Computed values

DFT (r2SCAN) predicts that Cs₂SnCl₃I (I4mm) has a V/N of 41.4 Å3/atom.

DFT-PBEsol predicts that CaInAlTe₄ (P4/nbm) (remark: doubtful) has an average ε∞ of 10.72, an average lattice thermal conductivity at 300 K of 1.426 W m⁻¹ K⁻¹, a phonon thermal conductivity perpendicular to the c-axis at 300 K of 1.128 W m⁻¹ K⁻¹, a c-axis κ_lat at 300 K of 2.022 W m⁻¹ K⁻¹, a direction-averaged lattice contribution to the thermal conductivity at 300 K with every element isotopically pure of 1.437 W m⁻¹ K⁻¹ and a mean long-wavelength refractive index of 3.275.

HSE06+D3(BJ) predicts that ZrMo2S8 (C2/m) (remark: without LO-TO splitting) has a highest phonon wavenumber at q = 0 (without LO–TO splitting) of 512 1/cm.

r2SCAN+D3(BJ)-ATM predicts that ordered Cd₀.₅Mg₀.₅S (Pmn2₁) (uniaxial strain ε = -2.4% along [001]) has a low-frequency dielectric constant of 7.4.